First-principles data

DD-RSH-CAM run on wurtzite cadmium selenide, Pd interstitial (Pd_{i}) (remark: a lower state may be missing; a further charge may be stable; a charge may not be stable; this method missed its lab check) finished: upper limit of the stable charge-state range = 2 e
HISS run on monoclinic HfO2 (P21/c), Sc on Hf's site next to a vacancy of O, on the O site with 3 Hf neighbours at a mean 2.08 Å, net spin 1 μB at charge +2 and 0 μB at charge +1 (remark: the host itself traps this carrier about as well; this method missed its lab check) finished: (+1/+2) level relative to the valence band maximum = 0.74 eV, (+1/+2) level's depth below the conduction band minimum = 5.83 eV
rev-vdW-DF2 run on subsurface interstitial H under the Al-terminated Al3Ta(110) surface, 1.4 H atoms/nm², most stable site 2.15 to 5 Å deep finished: greatest distance moved by a host atom = 0.12 Å, host-lattice strain energy = 0.18 eV
PBEsol ΔSCF on r2SCAN geometries run on magnesium oxide (MgO), Sc at the Mg position (Sc_{Mg}), charge +1, atom: Mg with 6 O at 2.07 to 2.14 Å, 3.0 Å from the defect (remark: such values missed their lab check, which had only other elements; the frozen core may make Mg's shifts 10 to 20% too large) finished: Mg 2p core-level shift (CLS) referenced to the ideal bulk crystal = 0.44 eV
RPBE run on diffusion of the Ni self-interstitial along the coincidence interface of Si-terminated NiSi2(111) with O-terminated α-quartz SiO2(0001), matched at 7:4 surface cells, rotated by 19.1°, SiO2 strained by 2.4% and 2.4% (remark: the same calculation in r2SCAN missed its lab check; an idealized interface) finished: ΔE_m ([-101]) = 1.72 eV, ΔE_m ([1-21]) = 1.72 eV
LDA run on bilayer of α-In2Se3-type In2Te3 (fourfold side down) sliding from AbBcA BaAcB to AbBcA CbBaC stacking, stacking written from the bottom layer up, anion sites capitalized (remark: not checked against measurements; a layer's own planes slip at some shifts, so it may keep its form only by symmetry) finished: in-plane lattice parameter a constrained to the monolayer value = 4.264 Å
r2SCAN molecular dynamics run on IGZO (InGaZnO4), primary O recoil, layered, Ga/Zn-ordered structure, axes b < a < c, bonded to 2 Ga and 2 Zn, 182-atom cell at 0 K, kicked about 3° off [-100], 58° from pointing at a bonded neighbour, on a line that passes 0.5 Å from the Ga atom 3.9 Å ahead, one trajectory after a recoil of 24.8 eV finished: final PKA displacement = 3.0 Å
ωB97X-D3(BJ) run on gaseous Nb(HCOO)(CH3)3Cl finished: μ = 2.58 D